Relaxed structures from a DFT study of these cases, among others:
- the reaction HF(g) → HF(surface, split or whole) on hydroxylated monoclinic ZrO2(-111), with 4.5 bridging OH per nm², after adsorbing 0.8 HF per nm²
- the removal of one surface atom as H2O(g) on hydroxylated monoclinic ZrO2(-111), with 4.5 bridging OH per nm², after adsorbing 0.8 HF per nm²
- the reaction HF(g) → HF(surface, split or whole) on hydroxylated monoclinic ZrO2(-111), with 4.5 bridging OH per nm², after adsorbing 1.5 HF per nm²
- the removal of one surface atom as H2O(g) on hydroxylated monoclinic ZrO2(-111), with 4.5 bridging OH per nm², after adsorbing 1.5 HF per nm²
- the reaction HF(g) → HF(surface, split or whole) on hydroxylated monoclinic ZrO2(-111), with 4.5 bridging OH per nm², after adsorbing 3.0 HF per nm²
- the removal of one surface atom as ZrF4(g) on hydroxylated monoclinic ZrO2(-111), with 4.5 bridging OH per nm², after adsorbing 3.0 HF per nm²
- the removal of one surface atom as H2O(g) on hydroxylated monoclinic ZrO2(-111), with 4.5 bridging OH per nm², after adsorbing 3.0 HF per nm²
- the reaction HF(g) → HF(surface, split or whole) on hydroxylated monoclinic ZrO2(-111), with 4.5 bridging OH per nm², after adsorbing 4.5 HF per nm²

They can include metastable forms and reference structures, such as a clean host or a free molecule. Learned potentials proposed many of the starting structures, and made any amorphous part.

The surface at one coverage (FH13O78Zr36), relaxed in r2SCAN+rVV10 with the first 45 atoms held:
128
Lattice="11.9703 0 0 -4.9808 11.1149 0 0 0 30" pbc="T T F"
H 0.136 2.003 2.001
H 6.455 5.707 2.001
H 0.808 9.414 2
H 7.439 2.711 2.131
H 1.79 6.416 2.131
H -3.862 10.115 2.135
O -0.314 2.757 2.399
O 6.005 6.461 2.4
O 0.357 10.167 2.4
O 7.946 3.331 2.665
O 2.297 7.037 2.664
O -3.355 10.739 2.665
O 10.665 0.424 3.315
O 5.014 4.129 3.315
O -0.636 7.834 3.316
O 4.149 0.677 3.63
O 8.146 0.699 3.563
Zr 9.684 2.355 3.648
O -1.501 4.382 3.631
O 2.496 4.404 3.561
Zr 4.033 6.059 3.648
O -3.155 8.109 3.562
O 4.819 8.087 3.63
Zr -1.617 9.764 3.647
Zr 3.741 2.632 4.046
Zr -1.91 6.337 4.046
Zr 4.411 10.042 4.046
Zr 6.226 0.108 4.101
Zr 0.575 3.813 4.1
Zr 6.894 7.518 4.101
O 1.751 2.014 4.175
O 8.07 5.719 4.178
O 2.42 9.424 4.178
Zr 0.501 0.4 4.405
Zr 6.821 4.106 4.405
Zr 1.17 7.811 4.405
O 5.89 2.14 4.743
O 0.24 5.845 4.743
O 6.559 9.55 4.743
O -0.659 2.231 5.026
O 5.661 5.936 5.027
O 0.01 9.641 5.027
O 8.57 3.07 5.241
O 2.919 6.775 5.241
O -2.731 10.48 5.24
O 3.796 3.018 5.98
O -1.859 6.703 5.994
O 4.471 10.434 5.986
O 6.683 0.186 6.311
O 1.026 3.904 6.314
O 7.357 7.596 6.326
O 0.241 0.312 6.544
O 6.569 4.026 6.542
O 0.911 7.724 6.546
Zr 5.562 2.03 6.839
Zr -0.093 5.737 6.848
Zr 6.228 9.443 6.854
O 4.252 0.462 7.028
O -1.405 4.165 7.05
O 4.917 7.88 7.01
Zr -0.271 2.332 7.155
Zr 6.04 6.043 7.172
Zr 0.389 9.743 7.17
Zr 8.618 3.545 7.281
Zr 2.97 7.269 7.259
Zr -2.679 10.959 7.256
O 9.75 1.732 7.443
O 4.089 5.446 7.412
O -1.565 9.126 7.405
Zr 8.423 0.163 7.575
Zr 2.776 3.875 7.573
Zr -2.877 7.564 7.596
O 1.798 1.871 7.856
O 8.099 5.555 7.917
O 2.454 9.29 7.884
O 7.297 1.997 8.083
O 1.652 5.707 8.111
O -3.999 9.401 8.112
O 4.555 2.934 8.412
O 5.205 10.31 8.445
O -1.105 6.592 8.453
O -0.184 2.821 9.177
O 6.096 6.543 9.194
O 0.429 10.171 9.194
O 3.342 7.373 9.399
O -2.305 11.06 9.391
O 8.946 3.631 9.513
O 8.1 0.062 9.681
O 2.454 3.75 9.669
O -3.216 7.451 9.697
Zr 1.559 1.76 10.007
Zr 2.182 9.189 10.029
Zr 7.827 5.49 10.055
O 0.255 0.179 10.23
Zr 2.146 5.794 10.328
O 0.944 7.579 10.303
Zr -3.56 9.486 10.336
Zr 7.711 2.03 10.367
Zr 4.58 3.248 10.358
O 6.589 3.871 10.417
Zr -1.057 6.973 10.393
Zr 5.252 10.723 10.386
O 5.728 1.426 10.623
Zr -1.228 3.573 10.751
O 0.205 5.19 10.846
O 4.182 5.222 10.8
Zr 4.975 7.293 10.782
O -1.478 8.913 10.806
O 6.476 8.914 10.81
Zr -0.692 10.952 10.776
O 9.8 1.589 10.895
O 3.307 1.776 11.139
O -2.329 5.454 11.127
O 3.984 9.216 11.114
O 0.469 2.531 11.709
O 6.66 6.3 11.778
O 1.07 10.018 11.76
O 3.038 6.871 12.032
O -2.676 10.558 12.014
H 6.361 5.525 12.268
H 1.584 10.629 12.3
H 1.851 0.192 12.418
F 7.715 2.2 12.393
H 0.927 3.019 12.399
H 2.588 7.622 12.435
H 9.159 2.852 12.897
O 9.93 3.473 12.92
H 9.549 4.349 13.062

The surface at one coverage (F2H14O78Zr36), relaxed in r2SCAN+rVV10 with the first 45 atoms held:
130
Lattice="11.9703 0 0 -4.9808 11.1149 0 0 0 30" pbc="T T F"
H 0.136 2.003 2.001
H 6.455 5.707 2.001
H 0.808 9.414 2
H 7.439 2.711 2.131
H 1.79 6.416 2.131
H -3.862 10.115 2.135
O -0.314 2.757 2.399
O 6.005 6.461 2.4
O 0.357 10.167 2.4
O 7.946 3.331 2.665
O 2.297 7.037 2.664
O -3.355 10.739 2.665
O 10.665 0.424 3.315
O 5.014 4.129 3.315
O -0.636 7.834 3.316
O 4.149 0.677 3.63
O 8.146 0.699 3.563
Zr 9.684 2.355 3.648
O -1.501 4.382 3.631
O 2.496 4.404 3.561
Zr 4.033 6.059 3.648
O -3.155 8.109 3.562
O 4.819 8.087 3.63
Zr -1.617 9.764 3.647
Zr 3.741 2.632 4.046
Zr -1.91 6.337 4.046
Zr 4.411 10.042 4.046
Zr 6.226 0.108 4.101
Zr 0.575 3.813 4.1
Zr 6.894 7.518 4.101
O 1.751 2.014 4.175
O 8.07 5.719 4.178
O 2.42 9.424 4.178
Zr 0.501 0.4 4.405
Zr 6.821 4.106 4.405
Zr 1.17 7.811 4.405
O 5.89 2.14 4.743
O 0.24 5.845 4.743
O 6.559 9.55 4.743
O -0.659 2.231 5.026
O 5.661 5.936 5.027
O 0.01 9.641 5.027
O 8.57 3.07 5.241
O 2.919 6.775 5.241
O -2.731 10.48 5.24
O 3.804 3.036 5.976
O -1.858 6.711 5.986
O 4.465 10.416 5.993
O 6.686 0.178 6.317
O 1.024 3.896 6.307
O 7.35 7.604 6.319
O 0.239 0.31 6.544
O 6.565 4.02 6.544
O 0.919 7.732 6.541
Zr 5.559 2.03 6.848
Zr -0.094 5.739 6.843
Zr 6.225 9.443 6.857
O 4.249 0.466 7.01
O 4.913 7.876 7.037
O -1.399 4.166 7.066
Zr -0.273 2.328 7.159
Zr 6.054 6.036 7.16
Zr 0.389 9.744 7.171
Zr 8.62 3.539 7.275
Zr 2.97 7.259 7.274
Zr -2.678 10.966 7.25
O 9.741 1.721 7.42
O -1.564 9.144 7.402
O 4.105 5.447 7.452
Zr 8.422 0.155 7.586
Zr 2.773 3.874 7.559
Zr -2.875 7.576 7.585
O 1.801 1.877 7.853
O 8.126 5.558 7.88
O 2.454 9.267 7.915
O 7.298 1.985 8.088
O 1.652 5.71 8.077
O -4 9.409 8.116
O 4.518 2.898 8.418
O -1.086 6.652 8.423
O 5.213 10.317 8.459
O -0.211 2.737 9.183
O 6.153 6.583 9.163
O 0.442 10.219 9.191
O -2.313 11.065 9.391
O 8.971 3.611 9.486
O 3.302 7.356 9.511
O 8.091 0.06 9.693
O 2.455 3.768 9.663
O -3.196 7.454 9.68
Zr 1.548 1.76 10.005
Zr 7.863 5.464 10.028
Zr 2.17 9.2 10.058
O 6.545 3.892 10.154
O 0.262 0.186 10.305
Zr 2.096 5.748 10.347
Zr -3.524 9.497 10.337
Zr 7.693 2.054 10.352
Zr 4.571 3.312 10.357
Zr -1.077 6.959 10.373
O 0.945 7.579 10.432
Zr 5.243 10.728 10.403
O 0.112 5.142 10.592
O 5.749 1.476 10.702
Zr -1.248 3.587 10.744
Zr 5.1 7.319 10.735
O -1.475 8.923 10.808
O 6.498 8.932 10.812
Zr -0.686 10.993 10.775
O 9.765 1.556 10.949
O 4.155 5.301 10.878
O 3.312 1.806 11.113
O -2.334 5.439 11.111
O 3.985 9.194 11.132
O 0.514 2.595 11.73
O 6.784 6.303 11.686
O 1.012 10.03 11.777
O -2.624 10.586 12.022
F 7.814 2.828 12.247
H 1.031 3.211 12.263
H 0.734 9.269 12.3
H 1.911 0.231 12.415
F 2.071 5.89 12.381
H 6.64 5.772 12.475
H 9.225 3.208 12.913
H 3.481 6.546 12.855
O 4.281 7.134 12.898
O 10.194 3.42 12.97
H 3.949 8.01 13.131
H 10.62 2.593 13.228

The surface at one coverage (F4H16O78Zr36), relaxed in r2SCAN+rVV10 with the first 45 atoms held:
134
Lattice="11.9703 0 0 -4.9808 11.1149 0 0 0 30" pbc="T T F"
H 0.136 2.003 2.001
H 6.455 5.707 2.001
H 0.808 9.414 2
H 7.439 2.711 2.131
H 1.79 6.416 2.131
H -3.862 10.115 2.135
O -0.314 2.757 2.399
O 6.005 6.461 2.4
O 0.357 10.167 2.4
O 7.946 3.331 2.665
O 2.297 7.037 2.664
O -3.355 10.739 2.665
O 10.665 0.424 3.315
O 5.014 4.129 3.315
O -0.636 7.834 3.316
O 4.149 0.677 3.63
O 8.146 0.699 3.563
Zr 9.684 2.355 3.648
O -1.501 4.382 3.631
O 2.496 4.404 3.561
Zr 4.033 6.059 3.648
O -3.155 8.109 3.562
O 4.819 8.087 3.63
Zr -1.617 9.764 3.647
Zr 3.741 2.632 4.046
Zr -1.91 6.337 4.046
Zr 4.411 10.042 4.046
Zr 6.226 0.108 4.101
Zr 0.575 3.813 4.1
Zr 6.894 7.518 4.101
O 1.751 2.014 4.175
O 8.07 5.719 4.178
O 2.42 9.424 4.178
Zr 0.501 0.4 4.405
Zr 6.821 4.106 4.405
Zr 1.17 7.811 4.405
O 5.89 2.14 4.743
O 0.24 5.845 4.743
O 6.559 9.55 4.743
O -0.659 2.231 5.026
O 5.661 5.936 5.027
O 0.01 9.641 5.027
O 8.57 3.07 5.241
O 2.919 6.775 5.241
O -2.731 10.48 5.24
O 3.796 3.028 5.987
O -1.85 6.71 5.987
O 4.47 10.407 5.984
O 6.675 0.195 6.307
O 1.021 3.889 6.335
O 7.36 7.591 6.322
O 0.244 0.313 6.54
O 6.57 4.024 6.548
O 0.92 7.727 6.539
Zr 6.24 9.428 6.839
Zr 5.524 2.055 6.884
Zr -0.11 5.751 6.882
O 4.228 0.471 6.999
O -1.399 4.164 7.098
O 4.923 7.881 7.052
Zr 0.402 9.739 7.114
Zr -0.268 2.337 7.176
Zr 6.059 6.035 7.188
Zr -2.685 10.972 7.25
Zr 8.623 3.538 7.265
Zr 2.984 7.258 7.255
O 9.73 1.732 7.391
O 4.097 5.445 7.43
O -1.555 9.159 7.429
Zr 8.426 0.166 7.547
Zr 2.809 3.838 7.604
Zr -2.827 7.554 7.596
O 1.77 1.869 7.889
O 8.149 5.547 7.896
O 2.469 9.289 7.864
O 7.295 1.998 8.086
O 1.669 5.694 8.08
O -4.006 9.395 8.107
O 5.256 10.375 8.422
O 4.514 2.887 8.484
O -1.095 6.649 8.459
O 0.485 10.307 9.097
O -0.29 2.647 9.246
O 6.129 6.484 9.185
O -2.419 11.056 9.416
O 3.287 7.389 9.463
O 8.149 0.096 9.646
O 8.972 3.568 9.552
O 2.405 3.729 9.71
O -3.168 7.482 9.695
Zr 7.831 5.452 10.013
Zr 2.167 9.209 10.004
Zr 1.491 1.752 10.054
O 6.528 3.89 10.182
Zr 2.041 5.775 10.214
O 0.894 7.645 10.161
Zr 7.622 2.051 10.275
Zr -3.616 9.441 10.272
Zr 5.247 10.604 10.374
Zr -1.108 7.089 10.546
O 0.269 0.114 10.587
O 5.762 1.464 10.632
Zr 4.511 3.339 10.578
O 0.089 5.236 10.585
O 6.367 8.851 10.556
Zr -0.616 11.027 10.604
Zr -1.225 3.73 10.811
O 4.015 5.347 10.802
Zr 4.982 7.29 10.796
O -1.632 9.198 10.974
O 3.268 1.671 11.142
O -2.37 5.511 11.087
O 3.931 9.206 11.092
O 9.653 1.441 11.194
O 0.486 2.696 11.684
O 6.8 6.338 11.736
O 0.954 9.988 11.686
H 9.814 1.665 12.123
H 0.605 9.237 12.19
H 7.656 7.717 12.349
O 7.567 2.609 12.45
H 6.47 5.763 12.439
O 1.987 6.229 12.4
O -3.768 8.546 12.402
F 5.171 3.46 12.513
F -0.463 7.261 12.496
H 0.739 2.758 12.607
H 6.673 2.994 12.672
F 10.072 3.429 12.715
H 1.163 6.672 12.702
F 4.433 7.14 12.729
H 2.808 6.59 12.807
H -2.918 8.318 12.8
H 8.308 3.102 12.851

The surface at one coverage (F6H18O78Zr36), relaxed in r2SCAN+rVV10 with the first 45 atoms held:
138
Lattice="11.9703 0 0 -4.9808 11.1149 0 0 0 30" pbc="T T F"
H 0.136 2.003 2.001
H 6.455 5.707 2.001
H 0.808 9.414 2
H 7.439 2.711 2.131
H 1.79 6.416 2.131
H -3.862 10.115 2.135
O -0.314 2.757 2.399
O 6.005 6.461 2.4
O 0.357 10.167 2.4
O 7.946 3.331 2.665
O 2.297 7.037 2.664
O -3.355 10.739 2.665
O 10.665 0.424 3.315
O 5.014 4.129 3.315
O -0.636 7.834 3.316
O 4.149 0.677 3.63
O 8.146 0.699 3.563
Zr 9.684 2.355 3.648
O -1.501 4.382 3.631
O 2.496 4.404 3.561
Zr 4.033 6.059 3.648
O -3.155 8.109 3.562
O 4.819 8.087 3.63
Zr -1.617 9.764 3.647
Zr 3.741 2.632 4.046
Zr -1.91 6.337 4.046
Zr 4.411 10.042 4.046
Zr 6.226 0.108 4.101
Zr 0.575 3.813 4.1
Zr 6.894 7.518 4.101
O 1.751 2.014 4.175
O 8.07 5.719 4.178
O 2.42 9.424 4.178
Zr 0.501 0.4 4.405
Zr 6.821 4.106 4.405
Zr 1.17 7.811 4.405
O 5.89 2.14 4.743
O 0.24 5.845 4.743
O 6.559 9.55 4.743
O -0.659 2.231 5.026
O 5.661 5.936 5.027
O 0.01 9.641 5.027
O 8.57 3.07 5.241
O 2.919 6.775 5.241
O -2.731 10.48 5.24
O 3.786 2.988 5.984
O -1.864 6.693 5.984
O 4.456 10.398 5.984
O 6.671 0.167 6.322
O 1.02 3.872 6.321
O 7.34 7.577 6.322
O 0.255 0.322 6.539
O 6.574 4.027 6.54
O 0.924 7.732 6.54
Zr 5.548 2.032 6.859
Zr -0.102 5.737 6.859
Zr 6.218 9.442 6.859
O 4.256 0.461 7.12
O -1.394 4.166 7.12
O 4.926 7.871 7.12
Zr -0.264 2.321 7.171
Zr 6.055 6.026 7.171
Zr 0.405 9.731 7.171
Zr 8.623 3.528 7.263
Zr 2.972 7.233 7.263
Zr -2.678 10.938 7.263
O 9.733 1.734 7.365
O 4.083 5.439 7.365
O -1.568 9.143 7.365
Zr 8.444 0.165 7.57
Zr 2.794 3.87 7.57
Zr -2.857 7.575 7.57
O 1.818 1.844 7.915
O 8.138 5.549 7.915
O 2.488 9.254 7.916
O 7.295 1.993 8.062
O 1.644 5.698 8.062
O -4.006 9.403 8.062
O 4.572 2.994 8.416
O -1.078 6.7 8.416
O 5.242 10.405 8.416
O -0.277 2.618 9.212
O 6.043 6.324 9.212
O 0.393 10.029 9.212
O 8.922 3.51 9.54
O 3.272 7.215 9.54
O -2.378 10.92 9.54
O 8.169 0.109 9.677
O 2.519 3.813 9.677
O -3.132 7.518 9.677
Zr 1.478 1.706 10.025
Zr 7.798 5.411 10.025
Zr 2.147 9.116 10.025
O 5.669 1.448 10.349
Zr 7.624 2.026 10.348
O 0.019 5.153 10.349
Zr 1.973 5.73 10.348
O 6.339 8.858 10.349
Zr -3.677 9.435 10.348
O 0.22 0.144 10.423
Zr 4.529 3.238 10.422
O 6.54 3.849 10.423
Zr -1.121 6.942 10.422
O 0.89 7.554 10.424
Zr 5.199 10.647 10.423
Zr -1.255 3.64 10.797
Zr 5.065 7.345 10.797
Zr -0.585 11.05 10.797
O 3.259 1.748 11.044
O -2.391 5.453 11.043
O 3.929 9.157 11.044
O 9.726 1.573 11.211
O 4.075 5.278 11.21
O -1.575 8.983 11.21
O 0.57 2.733 11.612
O 6.89 6.438 11.612
O 1.24 10.143 11.612
H 9.696 1.587 12.18
H 4.046 5.291 12.18
H -1.606 8.996 12.18
F 7.46 2.093 12.353
F 1.81 5.796 12.353
F -3.84 9.502 12.353
H 0.685 2.707 12.564
H 7.003 6.408 12.564
H 1.353 10.114 12.564
O 5.012 2.975 12.714
O -0.638 6.679 12.714
O 5.682 10.384 12.715
H 5.965 2.73 12.781
F -1.532 3.673 12.769
H 0.314 6.434 12.781
F 4.787 7.376 12.769
H 6.634 10.14 12.782
F -0.863 11.081 12.769
H 4.53 2.189 13.017
H -1.121 5.893 13.016
H 5.2 9.598 13.017

The surface at one coverage (F8H20O78Zr36), relaxed in r2SCAN+rVV10 with the first 45 atoms held:
142
Lattice="11.9703 0 0 -4.9808 11.1149 0 0 0 30" pbc="T T F"
H 0.136 2.003 2.001
H 6.455 5.707 2.001
H 0.808 9.414 2
H 7.439 2.711 2.131
H 1.79 6.416 2.131
H -3.862 10.115 2.135
O -0.314 2.757 2.399
O 6.005 6.461 2.4
O 0.357 10.167 2.4
O 7.946 3.331 2.665
O 2.297 7.037 2.664
O -3.355 10.739 2.665
O 10.665 0.424 3.315
O 5.014 4.129 3.315
O -0.636 7.834 3.316
O 4.149 0.677 3.63
O 8.146 0.699 3.563
Zr 9.684 2.355 3.648
O -1.501 4.382 3.631
O 2.496 4.404 3.561
Zr 4.033 6.059 3.648
O -3.155 8.109 3.562
O 4.819 8.087 3.63
Zr -1.617 9.764 3.647
Zr 3.741 2.632 4.046
Zr -1.91 6.337 4.046
Zr 4.411 10.042 4.046
Zr 6.226 0.108 4.101
Zr 0.575 3.813 4.1
Zr 6.894 7.518 4.101
O 1.751 2.014 4.175
O 8.07 5.719 4.178
O 2.42 9.424 4.178
Zr 0.501 0.4 4.405
Zr 6.821 4.106 4.405
Zr 1.17 7.811 4.405
O 5.89 2.14 4.743
O 0.24 5.845 4.743
O 6.559 9.55 4.743
O -0.659 2.231 5.026
O 5.661 5.936 5.027
O 0.01 9.641 5.027
O 8.57 3.07 5.241
O 2.919 6.775 5.241
O -2.731 10.48 5.24
O 3.811 3.032 5.981
O -1.853 6.723 5.989
O 4.463 10.426 5.986
O 6.679 0.193 6.322
O 1.04 3.906 6.327
O 7.352 7.596 6.327
O 0.918 7.735 6.533
O 0.24 0.317 6.556
O 6.571 4.021 6.551
Zr 5.551 2.041 6.88
Zr -0.114 5.761 6.866
Zr 6.224 9.451 6.878
O 4.233 0.472 7.023
O -1.403 4.172 7.005
O 4.923 7.868 7.029
Zr 0.375 9.759 7.137
Zr -0.265 2.354 7.171
Zr 8.63 3.547 7.242
Zr 6.066 6.038 7.177
Zr 2.989 7.279 7.232
Zr -2.696 10.951 7.27
O 9.762 1.722 7.426
O -1.57 9.143 7.397
O 4.098 5.459 7.457
Zr 8.452 0.145 7.587
Zr 2.81 3.847 7.569
Zr -2.862 7.568 7.607
O 1.795 1.875 7.881
O 8.141 5.569 7.874
O 2.421 9.292 7.879
O 7.321 1.966 8.117
O 1.68 5.729 8.085
O -4.024 9.384 8.123
O 4.549 2.92 8.447
O -1.079 6.637 8.464
O 5.152 10.261 8.465
O -0.177 2.892 9.188
O 6.157 6.471 9.208
O 0.379 10.198 9.191
O 8.987 3.622 9.363
O -2.391 11.005 9.398
O 3.362 7.431 9.475
O 8.118 0.045 9.745
O 2.451 3.799 9.689
O -3.2 7.491 9.713
Zr 1.536 1.742 10.009
Zr 7.894 5.407 10.007
Zr 2.063 9.219 9.979
O 0.176 0.179 10.192
O 6.561 3.824 10.16
Zr 2.187 5.815 10.168
O 0.923 7.549 10.218
Zr 7.815 2.105 10.291
Zr -3.64 9.49 10.387
F 5.804 1.394 10.518
Zr 4.552 3.406 10.479
Zr -1.108 7.116 10.484
Zr 5.232 10.748 10.482
F 0.237 5.114 10.623
O 9.83 1.657 10.748
O 6.347 8.913 10.704
Zr -1.334 3.528 10.783
O 4.084 5.368 10.848
Zr 5.096 7.27 10.806
Zr -0.76 10.933 10.817
O 3.382 1.767 10.888
O -2.218 5.46 10.914
O -1.552 9.047 10.909
O 3.795 9.083 11.272
O 0.457 2.512 11.713
O 6.867 6.259 11.736
O 1.051 10.014 11.67
F 8.501 3.473 11.825
F -2.859 10.904 11.884
H 3.883 9.307 12.21
H 0.249 1.784 12.313
H 1.485 10.618 12.288
F 5.117 3.107 12.44
H 6.6 5.652 12.438
O 2.038 6.181 12.394
H 7.775 7.556 12.367
O -3.7 8.411 12.435
O 7.684 1.073 12.463
F -0.581 6.89 12.507
H 8.589 0.703 12.646
F 4.976 10.902 12.554
H 1.244 6.683 12.668
H 2.869 6.537 12.787
F 4.517 7.13 12.757
H -2.835 8.241 12.828
H 4.711 1.592 12.896
H -0.974 5.269 12.92
O 4.472 0.632 13.008
O -0.975 4.284 12.954
H 7.575 1.827 13.058
H -0.062 4.026 13.138
H 3.551 0.646 13.303
